1. low-cristobalite SiO2(101) (single-silanol coverage: 4.9 nm⁻²), band of the antisymmetric Si-O stretch of O bonded to two Si (one mode per cell) at the reacting site after the step O-H* + SiMe3(NMe2) → O-SiMe3* + HNMe2, computational cell 1.6 nm² in area: DFT (PBEsol) (remark: the product may have lower forms) average bond length for the stretching mode 1.633 Å